Computed values

Formula; Space group; Case; Method; Formation energy E_f [eV]
Fe-Co-Pt compound Fe₅Co₇Pt₂; C2/m, monoclinic; neutral antisite platinum on the iron sublattice (next to 8 Co), relative to the pure elements, supercell of 28 atoms; SevenNet-l3i5 (machine-learned potential); 0.24